Calculated properties

reaction [Ce(C4H5O6)(H2O)6]³⁺ ⇌ [Ce(C4H4O6)(H2O)6]²⁺ + H⁺ in aqueous solution, ligand, in any protonation state: L-tartrate by r2SCAN-D4/SMD//B3LYP-D4 with 12 explicit outer waters (remark: the same calculation in ωB97M-V/SMD missed its lab check; the method's mean absolute error on like measurements is 2.6 log units) => acid dissociation exponent at 25 °C -5.0
the aqueous equilibrium [Co(C2H3O2)(H2O)5]²⁺ ⇌ [Co(C2H3O2)(OH)(H2O)4]⁺ + H⁺, ligand, in any protonation state: acetate by ωB97M-V/SMD//B3LYP-D4 with 12 explicit outer waters plus a DLPNO-CCSD(T) correction found without them (remark: the same calculation in ωB97M-V/SMD missed its lab check; the method's mean absolute error on like measurements is 1.9 log units) => acid dissociation exponent at 25 °C 0.8
the aqueous equilibrium [Al(C2H4NO2)(H2O)4]²⁺ ⇌ [Al(C2H4NO2)(OH)(H2O)3]⁺ + H⁺, ligand, in any protonation state: glycinate by LC-ωPBE-D3(BJ)/SMD//B3LYP-D4 with no outer waters and a literature proton hydration energy (remark: the same calculation in ωB97M-V/SMD missed its lab check; the method's mean absolute error on like measurements is 4.1 log units) => acid dissociation exponent at 25 °C 1.4
dissociation of aqueous [Sn(C6H4O2)(H2O)2] into [Sn(C6H4O2)(OH)]⁻, H⁺ and H2O, ligand, in any protonation state: catecholate by LC-ωPBE-D3(BJ)/SMD//B3LYP-D4 with no outer waters and a literature proton hydration energy (remark: the same calculation in ωB97M-V/SMD missed its lab check; the method's mean absolute error on like measurements is 4.1 log units) => acid dissociation exponent at 25 °C 6.2